amorphous Ge29Sb20Se51 (at.%) was studied in r²SCAN+rVV10 (remark: a learned potential made the glass), where its harmonic heat capacity (500 K) equals 0.286 J/(g K) and its harmonic heat capacity (600 K) equals 0.288 J/(g K).
amorphous TiO2–Ta2O5–BaO (55.6 mol% TiO2, 23.5 mol% Ta2O5, 21 mol% BaO) was studied in r²SCAN+rVV10 (remark: a learned potential made the glass), where its mean Born charge (Ba) equals 2.92 e, its mean Born charge (O) equals -2.47 e, its mean Born charge (Ta) equals 5.91 e and its mean Born charge (Ti) equals 4.98 e.
Within r²SCAN with HSE06's shift, amorphous SnO2–ZnO–Al2O3 (43.8 mol% SnO2, 37.9 mol% ZnO, 18.3 mol% Al2O3) (remark: a learned potential made the glass) is found to have a computed Tauc gap of 2.893 eV and a refractive index at 633 nm of 1.927.
Within r²SCAN, Mo72Ti16Nb12 glass (at.%) (remark: a learned potential made the glass; some cells are partly ordered) is found to have a density of 8.85 g/cm³.
Within r²SCAN, Fe45Co18Nb11B26 glass (at.%) (remark: a learned potential made the glass) is found to have a harmonic heat capacity (500 K) of 0.475 J/(g K) and a harmonic heat capacity (600 K) of 0.484 J/(g K).
amorphous Si73Mg27 oxynitride with 73% N was studied in r²SCAN+rVV10 (remark: a learned potential made the glass), where its mean Born charge (Mg) equals 2.12 e, its mean Born charge (N) equals -2.36 e, its mean Born charge (O) equals -2.02 e and its mean Born charge (Si) equals 3.14 e.
Within r²SCAN+rVV10, amorphous Si23Sb5Te10S62 (at.%) (remark: a learned potential made the glass; this method failed its lab check; its conductivities tend to be low) is found to have a Allen-Feldman thermal conductivity (100 K) of 0.135 W/(m K), a Allen-Feldman thermal conductivity (150 K) of 0.150 W/(m K), a Allen-Feldman thermal conductivity (200 K) of 0.159 W/(m K), a Allen-Feldman thermal conductivity (250 K) of 0.164 W/(m K), a Allen-Feldman thermal conductivity (400 K) of 0.172 W/(m K) and a Allen-Feldman thermal conductivity (500 K) of 0.174 W/(m K).
Within a learned potential, amorphous Si0.9Y0.1O1.72N0.15 is found to have a density of 2.565 g/cm³, a number density of 69.569 atoms/nm³ and a mean coordination of the cations of 4.184.
Within r²SCAN, the point defect Nb_Hf in amorphous O45.45Hf18.18Si18.18N18.18 (mean over sites) (remark: the same calculation in HSE06 failed its lab check in oxides; a learned potential made the glass) is found to have a transition level above valence band (+1/0) of 2.30 eV and a transition level above valence band (0/-1) of 2.95 eV.
amorphous SiO2–Bi2O3 (75.8 mol% SiO2, 24.2 mol% Bi2O3) was studied in r²SCAN+rVV10 (remark: a learned potential made the glass), where its electronic dielectric constant equals 3.16 and its static dielectric constant equals 9.71.
Within r²SCAN, amorphous Ta2O5–Al2O3–HfO2 (54.7 mol% Ta2O5, 16.2 mol% Al2O3, 29.1 mol% HfO2) (remark: a learned potential made the glass) is found to have a static dielectric constant of 15.587.
Within r²SCAN+rVV10, amorphous Ge21Sb39Se40 (at.%) (remark: a learned potential made the glass) is found to have a harmonic heat capacity (100 K) of 0.198 J/(g K), a harmonic heat capacity (150 K) of 0.229 J/(g K), a harmonic heat capacity (200 K) of 0.243 J/(g K), a harmonic heat capacity (250 K) of 0.250 J/(g K), a harmonic heat capacity (300 K) of 0.254 J/(g K) and a harmonic heat capacity (400 K) of 0.259 J/(g K).
amorphous Si69Mg31 oxide was studied in r²SCAN+rVV10 (remark: a learned potential made the glass; this method failed its lab check; its conductivities tend to be low), where its Allen-Feldman thermal conductivity at 300 K equals 0.956 W/(m K) and its thermal diffusivity at 300 K equals 0.487 mm²/s.
Within r²SCAN+rVV10, amorphous HfO2–WO3–La2O3 (56.5 mol% HfO2, 30.5 mol% WO3, 13 mol% La2O3) (remark: a learned potential made the glass; this method failed its lab check; its conductivities tend to be low) is found to have a Allen-Feldman thermal conductivity (100 K) of 0.355 W/(m K), a Allen-Feldman thermal conductivity (150 K) of 0.469 W/(m K), a Allen-Feldman thermal conductivity (200 K) of 0.553 W/(m K), a Allen-Feldman thermal conductivity (250 K) of 0.614 W/(m K), a Allen-Feldman thermal conductivity (400 K) of 0.715 W/(m K) and a Allen-Feldman thermal conductivity (500 K) of 0.748 W/(m K).
Within r²SCAN+rVV10, amorphous In2O3–ZnO–SiO2–SnO2 (37 mol% In2O3, 46.6 mol% ZnO, 8.2 mol% SiO2, 8.2 mol% SnO2) (remark: a learned potential made the glass) is found to have a harmonic heat capacity (100 K) of 0.186 J/(g K), a harmonic heat capacity (150 K) of 0.267 J/(g K), a harmonic heat capacity (200 K) of 0.328 J/(g K), a harmonic heat capacity (250 K) of 0.372 J/(g K), a harmonic heat capacity (300 K) of 0.405 J/(g K) and a harmonic heat capacity (400 K) of 0.445 J/(g K).
amorphous C85Si15 at 2.808 g/cm³ was studied in r²SCAN+rVV10 (remark: a learned potential made the glass), where its pressure equals 2.3 GPa.
amorphous Fe75B15Hf10 was studied in r²SCAN (remark: a learned potential made the glass; this method failed its lab check), where its vibrational thermal conductivity at 300 K equals 0.70 W/(m K).
amorphous Ge29Sn27In23Zn21 oxide was studied in r²SCAN+rVV10 (remark: a learned potential made the glass), where its Cahill-Pohl minimum thermal conductivity at 300 K equals 0.92 W/(m K), its Cahill-Pohl minimum thermal conductivity at high temperature equals 1.0 W/(m K), its longitudinal speed of sound equals 4.97 km/s and its transverse speed of sound equals 2.53 km/s.
Within r²SCAN, amorphous Si0.63Mg0.24La0.13O0.88N0.54 (remark: a learned potential made the glass) is found to have a formation energy of -2.276 eV/atom.
Within r²SCAN+rVV10, amorphous Ge27Te23Se50 (at.%) (remark: a learned potential made the glass; this method failed its lab check; its conductivities tend to be low) is found to have a Allen-Feldman thermal conductivity at 300 K of 0.131 W/(m K) and a thermal diffusivity at 300 K of 0.107 mm²/s.
Within r²SCAN with HSE06's shift, amorphous Ga24Sb40Te26Se10 (at.%) (remark: a learned potential made the glass) is found to have a refractive index at 1550 nm of 4.501.
amorphous Si73C27 (2.199 g/cc) was studied in r²SCAN+rVV10 (remark: a learned potential made the glass; this method failed its lab check; its conductivities tend to be low), where its Allen-Feldman thermal conductivity (600 K) equals 0.734 W/(m K).
Within r²SCAN+rVV10, amorphous ZrO2–BaO (75 mol% ZrO2, 25 mol% BaO) (remark: a learned potential made the glass) is found to have a density of 5.40 g/cm³.
Within HSE, the point defect N_i in amorphous Al50N50 (mean over sites) (remark: this method missed its lab check in oxides; a learned potential made the glass; only 1 of 6 sites gave a value) is found to have a vertical level above valence band (charge -1 to 0) of 0.10 eV and a vertical level below conduction band (charge -1 to 0) of 3.32 eV.